First-principles data

## Lu,Ta-codoped polar orthorhombic ZrO2 (Pca2₁) with 12.5% Lu and 12.5% Ta on the cation sites, stress-free, one quasi-random Zr24Lu4Ta4O64 cell
hybrid DFT (HSE06) results
remark: not checked against measurements
bulk modulus (Voigt–Reuss–Hill average): 190 GPa
shear modulus (Voigt–Reuss–Hill average): 103 GPa

## HfO2:Sn (polar orthorhombic, Pca2_1) with Sn on 6.25% of cation sites and 1.56% of O sites vacant, the vacancies uncompensated, stress-free, one quasi-random Hf30Sn2O63 cell
DFT (PBEsol) results
remark: not checked against measurements
bulk modulus (Voigt–Reuss–Hill average): 200 GPa
shear modulus (Voigt–Reuss–Hill average): 105 GPa

## vacancy-compensated Cr-doped Pca2₁ ZrO2, Cr on 12.5% of cation sites and vacancies on 3.12% of O sites, stress-free, one quasi-random Zr28Cr4O62 cell
DFT (PBEsol) results
remark: not checked against measurements
bulk modulus (Voigt–Reuss–Hill average): 201 GPa
shear modulus (Voigt–Reuss–Hill average): 85 GPa

## Ge-doped polar orthorhombic (Pca2_1) ZrO2 with Ge on 6.25% of cation sites, the dopants filling adjacent cation planes normal to the polar phase's c axis in turn, stress-free, Zr30Ge2O64 cell
DFT (LDA) results
remark: not checked against measurements; uncertain, as one strain is very soft
bulk modulus (Voigt–Reuss–Hill average): 211 GPa
shear modulus (Voigt–Reuss–Hill average): 97 GPa

## Pca21-phase Hf0.5Zr0.5O2 doped with 6.25% Gd and 6.25% Ga (cation-site basis) and containing 3.12% compensating O vacancies (O-site basis), stress-free, one quasi-random Hf14Zr14Gd2Ga2O62 cell
DFT (LDA) results
remark: not checked against measurements
bulk modulus (Voigt–Reuss–Hill average): 222 GPa
shear modulus (Voigt–Reuss–Hill average): 94 GPa

## Pca2₁ HfO2 with Zr on 25% of cation sites, the dopants filling neighbouring cation planes one after another along a, stress-free, Hf24Zr8O64 cell
r²SCAN+rVV10 results
remark: not checked against measurements
bulk modulus (Voigt–Reuss–Hill average): 225 GPa
shear modulus (Voigt–Reuss–Hill average): 119 GPa

## In+Ta co-substituted ZrO2 with the tetragonal P42/nmc structure (cation-site fractions: 6.25% In, 6.25% Ta), stress-free, one quasi-random Zr28In2Ta2O64 cell
r²SCAN+rVV10 results
remark: not checked against measurements
bulk modulus (Voigt–Reuss–Hill average): 194 GPa
shear modulus (Voigt–Reuss–Hill average): 66 GPa

## vacancy-compensated Bi-doped Pca2₁ HfO2, Bi on 12.5% of cation sites and vacancies on 3.12% of O sites, stress-free, one quasi-random Hf28Bi4O62 cell
r²SCAN+rVV10 results
remark: not checked against measurements
bulk modulus (Voigt–Reuss–Hill average): 183 GPa
shear modulus (Voigt–Reuss–Hill average): 89 GPa

## polar orthorhombic (Pca21) Hf0.5Zr0.5O2 with Gd on 6.25% of the cation sites and F on 3.12% of the anion sites, stress-free, one quasi-random Hf15Zr15Gd2O62F2 cell
DFT (PBEsol) results
remark: not checked against measurements
bulk modulus (Voigt–Reuss–Hill average): 208 GPa
shear modulus (Voigt–Reuss–Hill average): 102 GPa

## polar o-phase of Hf0.5Zr0.5O2 (space group Pca2_1) doped with V at 12.5% of cation sites and charge-balanced by vacancies on 3.12% of cation sites, stress-free, one quasi-random Zr14Hf13V4O64 cell
DFT (PBEsol) results
remark: not checked against measurements; uncertain, as one strain is very soft
bulk modulus (Voigt–Reuss–Hill average): 100 GPa
shear modulus (Voigt–Reuss–Hill average): 47 GPa

## P42/nmc tetragonal ZrO2, Sr on 6.25% of cation sites, compensating O vacancies on 3.12% of O sites, stress-free, one quasi-random Zr30Sr2O62 cell
r²SCAN+rVV10 results
remark: not checked against measurements
bulk modulus (Voigt–Reuss–Hill average): 190 GPa
shear modulus (Voigt–Reuss–Hill average): 68 GPa

## Pca21-phase Hf0.5Zr0.5O2 doped with 6.25% Al and 3.12% Si (cation-site basis) and containing 1.56% compensating O vacancies (O-site basis), stress-free, one quasi-random Zr15Hf14Al2SiO63 cell
r²SCAN+rVV10 results
remark: not checked against measurements; the polar phase is strongly distorted; uncertain, as one strain is very soft
bulk modulus (Voigt–Reuss–Hill average): 197 GPa
shear modulus (Voigt–Reuss–Hill average): 77 GPa

## monoclinic (P21/c) ZrO2 with Ge on 12.5% of the cation sites, stress-free, one quasi-random Zr28Ge4O64 cell
r²SCAN+rVV10 results
remark: not checked against measurements; the monoclinic phase is strongly distorted
bulk modulus (Voigt–Reuss–Hill average): 178 GPa
shear modulus (Voigt–Reuss–Hill average): 76 GPa

## ferroelectric orthorhombic (Pca2_1) ZrO2 with 6.25% uncompensated oxygen vacancies (per O site), stress-free, Zr32O60 cell
DFT (PBEsol) results
remark: not checked against measurements
bulk modulus (Voigt–Reuss–Hill average): 186 GPa
shear modulus (Voigt–Reuss–Hill average): 97 GPa

## vacancy-compensated La-doped HfO2 (monoclinic, P21/c) with 18.8% La on cation sites and 4.69% vacancies on O sites, stress-free, one quasi-random Hf26La6O61 cell
r²SCAN+rVV10 results
remark: not checked against measurements
bulk modulus (Voigt–Reuss–Hill average): 158 GPa
shear modulus (Voigt–Reuss–Hill average): 75 GPa

## ferroelectric orthorhombic (Pca2_1) ZrO2 with 3.12% uncompensated oxygen vacancies (per O site), stress-free, Zr32O62 cell
DFT (LDA) results
remark: not checked against measurements
bulk modulus (Voigt–Reuss–Hill average): 212 GPa
shear modulus (Voigt–Reuss–Hill average): 106 GPa

## monoclinic (P21/c) Hf0.5Zr0.5O2 with Al on 6.25% of the cation sites, Gd on 6.25% of the cation sites and compensating vacancies on 3.12% of the O sites, stress-free, one quasi-random Hf14Zr14Al2Gd2O62 cell
r²SCAN+rVV10 results
remark: not checked against measurements; a more distorted form of the stress-free monoclinic phase is lower
bulk modulus (Voigt–Reuss–Hill average): 204 GPa
shear modulus (Voigt–Reuss–Hill average): 91 GPa

## Mg,W-codoped polar orthorhombic Hf0.5Zr0.5O2 (Pca2₁) with 3.12% Mg and 3.12% W on the cation sites, stress-free, one quasi-random Hf15Zr15MgWO64 cell
DFT (PBEsol) results
remark: not checked against measurements
bulk modulus (Voigt–Reuss–Hill average): 202 GPa
shear modulus (Voigt–Reuss–Hill average): 104 GPa

## polar orthorhombic (Pca21) HfO2 with Co on 3.12% of the cation sites and compensating vacancies on 1.56% of the O sites, stress-free, one quasi-random Hf31CoO63 cell
r²SCAN+rVV10 results
remark: not checked against measurements
bulk modulus (Voigt–Reuss–Hill average): 221 GPa
shear modulus (Voigt–Reuss–Hill average): 113 GPa

## tetragonal (P42/nmc) Hf0.75Zr0.25O2 with Sr on 6.25% of the cation sites and compensating vacancies on 3.12% of the O sites, stress-free, one quasi-random Hf23Zr7Sr2O62 cell
r²SCAN+rVV10 results
remark: not checked against measurements; the tetragonal cell is distorted, and is tetragonal only on average
bulk modulus (Voigt–Reuss–Hill average): 210 GPa
shear modulus (Voigt–Reuss–Hill average): 78 GPa

## polar orthorhombic (Pca21) ZrO2 with Nb on 12.5% of the cation sites and N on 6.25% of the anion sites, stress-free, one quasi-random Zr28Nb4O60N4 cell
hybrid DFT (HSE06) results
remark: not checked against measurements
bulk modulus (Voigt–Reuss–Hill average): 204 GPa
shear modulus (Voigt–Reuss–Hill average): 108 GPa

## O-deficient Sc-doped monoclinic Hf0.5Zr0.5O2 (P21/c), 6.25% of cations replaced by Sc, 1.56% of O sites vacant to balance the dopant and 1.56% more vacant and uncompensated, stress-free, one quasi-random Hf15Zr15Sc2O62 cell
r²SCAN+rVV10 results
remark: not checked against measurements
bulk modulus (Voigt–Reuss–Hill average): 180 GPa
shear modulus (Voigt–Reuss–Hill average): 93 GPa

## vacancy-compensated Sc-doped Pca2₁ Hf0.5Zr0.5O2, Sc on 18.8% of cation sites and vacancies on 4.69% of O sites, stress-free, one quasi-random Hf13Zr13Sc6O61 cell
r²SCAN+rVV10 results
remark: not checked against measurements; the polar phase is strongly distorted; a more distorted form of the stress-free polar phase is lower; uncertain, as one strain is very soft
bulk modulus (Voigt–Reuss–Hill average): 210 GPa
shear modulus (Voigt–Reuss–Hill average): 88 GPa

## vacancy-compensated Sb-doped Pca2₁ Hf0.5Zr0.5O2, Sb on 12.5% of cation sites and vacancies on 3.12% of O sites, stress-free, one quasi-random Hf14Zr14Sb4O62 cell
r²SCAN+rVV10 results
remark: not checked against measurements; uncertain, as one strain is very soft
bulk modulus (Voigt–Reuss–Hill average): 171 GPa
shear modulus (Voigt–Reuss–Hill average): 84 GPa

## polar orthorhombic (Pca21) ZrO2 with La on 6.25% of the cation sites, Ti on 3.12% of the cation sites and compensating vacancies on 1.56% of the O sites, stress-free, one quasi-random Zr29La2TiO63 cell
DFT (PBEsol) results
remark: not checked against measurements
bulk modulus (Voigt–Reuss–Hill average): 185 GPa
shear modulus (Voigt–Reuss–Hill average): 89 GPa

## polar o-HfO2 with 6.25% of the cations replaced by Sr, placed by filling adjacent cation planes normal to its b axis in turn, and 3.12% of the O sites vacant for compensation, stress-free, Hf30Sr2O62 cell
DFT (PBEsol) results
remark: not checked against measurements
bulk modulus (Voigt–Reuss–Hill average): 192 GPa
shear modulus (Voigt–Reuss–Hill average): 96 GPa

## Sc,P-codoped polar orthorhombic Hf0.5Zr0.5O2 (Pca2₁) with 3.12% Sc and 3.12% P on the cation sites, stress-free, one quasi-random Hf15Zr15ScPO64 cell
DFT (r2SCAN) results
remark: not checked against measurements
bulk modulus (Voigt–Reuss–Hill average): 196 GPa
shear modulus (Voigt–Reuss–Hill average): 99 GPa

## polar orthorhombic (Pca21) HfO2 with Ce on 6.25% of the cation sites, with the dopants filling adjacent cation planes in turn, normal to the polar phase's c axis, stress-free, Hf30Ce2O64 cell
DFT (r2SCAN) results
remark: not checked against measurements
bulk modulus (Voigt–Reuss–Hill average): 217 GPa
shear modulus (Voigt–Reuss–Hill average): 112 GPa

## Pca21-phase ZrO2 doped with 3.12% Gd and 3.12% Sc (cation-site basis) and containing 1.56% compensating O vacancies (O-site basis), stress-free, one quasi-random Zr30GdScO63 cell
r²SCAN+rVV10 results
remark: not checked against measurements
bulk modulus (Voigt–Reuss–Hill average): 208 GPa
shear modulus (Voigt–Reuss–Hill average): 101 GPa

## monoclinic (P21/c) Hf0.5Zr0.5O2 with Er on 6.25% of the cation sites and compensating vacancies on 1.56% of the O sites, stress-free, one quasi-random Hf15Zr15Er2O63 cell
r²SCAN+rVV10 results
remark: not checked against measurements
bulk modulus (Voigt–Reuss–Hill average): 191 GPa
shear modulus (Voigt–Reuss–Hill average): 93 GPa

## Pca21-phase ZrO2 doped with 6.25% Y and 3.12% Ge (cation-site basis) and containing 1.56% compensating O vacancies (O-site basis), stress-free, one quasi-random Zr29Y2GeO63 cell
DFT (PBEsol) results
remark: not checked against measurements
bulk modulus (Voigt–Reuss–Hill average): 191 GPa
shear modulus (Voigt–Reuss–Hill average): 85 GPa

## Sc,Ta-codoped polar orthorhombic HfO2 (Pca2₁) with 3.12% Sc and 3.12% Ta on the cation sites, stress-free, one quasi-random Hf30ScTaO64 cell
hybrid DFT (HSE06) results
remark: not checked against measurements
bulk modulus (Voigt–Reuss–Hill average): 218 GPa
shear modulus (Voigt–Reuss–Hill average): 118 GPa